Calculated properties

HSE06 predicts that V₂Fe (space group Fddd) has a D(E) averaged from about 0.2 eV below to about 0.2 eV above E_F of 0.468 states/eV per atom.